{"compound": "quartz-type BPO4", "method": "HSE", "calculated electronic band gap [eV]": 9.45}
{"compound": "rhombohedral ScBr", "space_group": "R-3m, No. 166", "method": "r²SCAN+rVV10", "heat of formation [eV/atom]": -1.33}
{"compound": "Hf3Ge2", "space_group": "P4/mbm", "system": "(221) surface", "method": "GGA-PBEsol", "specific surface energy [J m⁻²]": 2.04}
{"compound": "orthorhombic InSI", "space_group": "Pmmn, No. 59", "method": "HSE", "calculated smallest direct gap [eV]": 2.30}